Simulation summary

interstitial O near the interface of amorphous Al2O3 on amorphous InGaZn4O7, 0.7 Å into the amorphous Al2O3 from interface 1, bonded to 1 Al + 3 Zn at charge +1, bonded to 1 Al + 1 Ga + 1 Zn at charge -2 by DFT-HSE06 (remark: one site in one model; a metastable level; not converged with the cell's size; this method missed its lab check) => transition level above valence band of amorphous InGaZn4O7 (-1/-2) 1.13 eV, transition level below conduction band of amorphous InGaZn4O7 (-1/-2) 1.34 eV, transition level above valence band of amorphous Al2O3 (-1/-2) 1.03 eV, transition level below conduction band of amorphous Al2O3 (-1/-2) 4.41 eV
interstitial N atom in the vicinity of the a-HfO2/a-InGaZn4O7 interface, 0.6 Å into the amorphous HfO2 from interface 2, bonded to 3 O at charge +5, bonded to 1 Hf + 1 In + 1 O + 1 Zn at charge -1 by TASK (remark: one site in one model; a metastable level in HSE06; includes a wider rearrangement of the stack; its depth differs with its charge; the same calculation in HSE06 missed its lab check) => transition level above valence band of amorphous InGaZn4O7 (+2/+1) 1.07 eV